First-principles data

Q: What does transition-state theory on rev-vdW-DF2//r2SCAN+rVV10 (no better than guessing on published processes) give for the initial uptake of RuO4 after the inhibitor N,N-dimethylaniline (100 Pa; a full layer wherever it stays) on bare Ru(0001) versus amorphous SiO2 with 4.1 OH per nm² (precursor at 10 Pa) (remark: this method missed its lab check on sticking probabilities; first steps on ideal surfaces, not a film's selectivity; one patch of a glass that a learned potential made; the limits are for a further step that takes 1 s or no time; the slab has a lower form; this approach missed its lab check on selectivity; uptake on Ru(0001) may be too high)?
A: The lower bound on log10(r_uptake on Ru(0001) / r_uptake on SiO₂) at 150 °C is 12.2, the lower bound on log10(r_uptake on Ru(0001) / r_uptake on SiO₂) at 250 °C is 10.7, the lower bound on log10(r_uptake on Ru(0001) / r_uptake on SiO₂) at 350 °C is 9.6, the upper bound on log10 of the uptake-rate ratio, Ru(0001) to SiO₂, at 150 °C is 24.7, the upper bound on log10 of the uptake-rate ratio, Ru(0001) to SiO₂, at 250 °C is 23.1 and the upper bound on log10 of the uptake-rate ratio, Ru(0001) to SiO₂, at 350 °C is 21.9.